First-principles data

Sr2ZrSnO6 (Pmm2) by rigid-ion Morse (force field) (remark: doubtful) -> lowest optical phonon at the zone centre (negative if imaginary) 81.06 cm⁻¹
HfZrMo4 (F-43m) by MACE-MPA-0 (machine-learned potential) -> lowest optical phonon at the zone centre (negative if imaginary) 104.1 cm⁻¹
Pt2AgCu5 (Cmmm) by SevenNet-l3i5 (machine-learned potential) -> lowest optical phonon at the zone centre (negative if imaginary) 68.20 cm⁻¹
Hf2Si2SeS (P4mm), +0.5% uniaxial strain along [001] by DFT (PBE) -> lowest optical phonon at the zone centre (negative if imaginary) 93.76 cm⁻¹
CuAl4 (Ccce) by DFT (PBEsol) -> lowest optical phonon at the zone centre (negative if imaginary) 63.46 cm⁻¹
CdSnSe2 (R-3m), on the lattice of PbSnSe2 by DFT (PBE) -> lowest optical phonon at the zone centre (negative if imaginary) -60.96 cm⁻¹
Al2AsSb (P3m1) by PET-MAD-S 1.6+D3(BJ) (machine-learned potential) -> lowest optical phonon at the zone centre (negative if imaginary) 62.21 cm⁻¹
InAlPSb (Pmm2), +3% shear strain between [010] and [100] by MACE-MPA-0 (machine-learned potential) -> lowest optical phonon at the zone centre (negative if imaginary) 66.19 cm⁻¹
ZrVSi2 (P21/m) by PET-MAD-S 1.6 (machine-learned potential) -> lowest optical phonon at the zone centre (negative if imaginary) 158.9 cm⁻¹
PbSrNb2O6 (P4/mmm) by SevenNet-0 (machine-learned potential) -> lowest optical phonon at the zone centre (negative if imaginary) -28.26 cm⁻¹
AlBN2 (P3m1), +2.4% uniaxial strain along [0001] by DFT (PBE) -> lowest optical phonon at the zone centre (negative if imaginary) 305.2 cm⁻¹
1T-tin diselenide (P-3m1), -1.5% uniaxial strain along [1-100] by SevenNet-0+D3(BJ) (machine-learned potential) -> lowest optical phonon at the zone centre (negative if imaginary) 118.2 cm⁻¹
HgZnSe2 (P3m1) by PET-OMat-S (machine-learned potential) -> lowest optical phonon at the zone centre (negative if imaginary) 19.60 cm⁻¹
ScSbSe2Te (R3m) by DFT-LDA -> lowest optical phonon at the zone centre (negative if imaginary) 53.01 cm⁻¹
LiFeN (P63mc), +1.5% uniaxial strain along [0001] by DFT (PBE) -> lowest optical phonon at the zone centre (negative if imaginary) 55.97 cm⁻¹
Ga3PAs2 (Imm2), -2.25% uniaxial strain along [001] by DFT (PBE) -> lowest optical phonon at the zone centre (negative if imaginary) 77.09 cm⁻¹
Sc3AlN4 (P4/mmm), +2.4% uniaxial strain along [110], other dimensions held by PET-OMAD-S+D3(BJ) (machine-learned potential) -> lowest optical phonon at the zone centre (negative if imaginary) -94.87 cm⁻¹
Cd2SSe (P3m1), +3% biaxial strain in the (11-20) plane, other dimensions held by DFT (PBEsol) -> lowest optical phonon at the zone centre (negative if imaginary) 41.28 cm⁻¹
K2HgO2 (I4/mmm) by DFT (PBEsol) -> lowest optical phonon at the zone centre (negative if imaginary) 80.69 cm⁻¹, mean electronic relative permittivity 3.163, long-wavelength refractive index (mean over directions) 1.779, birefringence (extraordinary less ordinary index) 0.224
CdZn3S4 (P3m1), +1.5% biaxial strain in the (10-10) plane, other dimensions held by DFT (PBE) -> lowest optical phonon at the zone centre (negative if imaginary) 44.30 cm⁻¹, mean electronic relative permittivity 6.015
TiS2 (P-3m1) by DFT-LDA -> lowest optical phonon at the zone centre (negative if imaginary) 188.2 cm⁻¹
Li2NbAsO6 (R-3) by SevenNet-l3i5 (machine-learned potential) -> lowest optical phonon at the zone centre (negative if imaginary) 81.34 cm⁻¹
TaSbS5 (I4mm) by MACE-MPA-0 (machine-learned potential) -> lowest optical phonon at the zone centre (negative if imaginary) -75.09 cm⁻¹
Ti3V3Al2C4 (P3m1) by SevenNet-l3i5 (machine-learned potential) -> lowest optical phonon at the zone centre (negative if imaginary) 53.55 cm⁻¹
Co3Pt3Al2 (Fmmm) by EAM (force field) (remark: doubtful: it relaxed to a cell whose proportions differ from the given one's by over 8%) -> lowest optical phonon at the zone centre (negative if imaginary) 67.96 cm⁻¹
tantalum pentoxide (Ta2O5) (Cmmm) by DFT (PBE) -> lowest optical phonon at the zone centre (negative if imaginary) -38.95 cm⁻¹
YGa2N3 (P-3m1) by DFT (PBE) -> lowest optical phonon at the zone centre (negative if imaginary) -163.9 cm⁻¹, mean electronic relative permittivity 9.870, long-wavelength refractive index (mean over directions) 3.142
Hg4S2SeTe (P3m1) by Stillinger-Weber (force field) -> lowest optical phonon at the zone centre (negative if imaginary) 29.96 cm⁻¹
SbSBr (Pnma), +0.75% biaxial strain in the (001) plane by PBE+D3(BJ) -> lowest optical phonon at the zone centre (negative if imaginary) 28.24 cm⁻¹, mean electronic relative permittivity 8.708, long-wavelength refractive index (mean over directions) 2.951
Ag2Hg (P6/mmm) by DFT (PBEsol) -> lowest optical phonon at the zone centre (negative if imaginary) -53.50 cm⁻¹
NbP (P-6m2), +0.5% biaxial strain in the (0001) plane by DFT (PBEsol) -> lowest optical phonon at the zone centre (negative if imaginary) 342.2 cm⁻¹
willemite-II silicon nitride, +3.38% shear strain between [001] and [110] by DFT (PBE) -> lowest optical phonon at the zone centre (negative if imaginary) 274.6 cm⁻¹, mean electronic relative permittivity 4.703, long-wavelength refractive index (mean over directions) 2.168; vs lab value: unstrained Si3N4 (phase not stated): electronic permittivity = 4, refractive index = 2.03 (at 589 nm)